First-principles data

When the OH⁻/N(CH3)4⁺ etching of the Ge-H bond of the Ge(SiH3)3-H cluster (model for SiGe) in water (direct reaction with 1 M pre-associated etchant without forming an adduct, 3 extra explicit solvent waters) is calculated with B3LYP-D4/C-PCM (remark: this method missed its lab check; rough, as its top isn't a saddle; ωB97M-V's barriers for Ge and SiGe are far above those from measured etch rates), the Gibbs energy rise at 25 °C (between the two points that set ωB97M-V's barrier) is 139.5 kJ/mol.
We ran B3LYP-D4/C-PCM on the aqueous oxidation of the Ge-H bond of GeH(SiH3)2-H (a cluster model of SiGe) by H2O2 with HCl (3 further explicit waters, etchant at 1 mol/L, its parts already together, one-step oxidation) (remark: this method missed its lab check; B3LYP-D4 and ωB97M-V disagree, so the saddle may be misplaced; ωB97M-V's barriers for Ge and SiGe are far above those from measured etch rates) and found that its Gibbs energy rise at 25 °C (between the two points that set ωB97M-V's barrier) is 98.1 kJ/mol.